First-principles data

| formula | case | theory | nearest-neighbor Cl-Al distance (charge state +1) [Å] | nearest-neighbor Cl-Al distance (charge state -1) [Å] |
|---|---|---|---|---|
| luzonite Ga0.75Al0.25As | Cl_{i} center, an ordered alloy | DD-RSH-CAM | 2.20 | 2.27 |